DFT results

orthorhombic YPd(101) slab [Pnma, orthorhombic] by DFT (r2SCAN) → work function 2.72 eV
hexagonal Rb2Ba2Ni3O9 [P-6m2, hexagonal] by r2SCAN+U → magnetic moment 0.00 μB/atom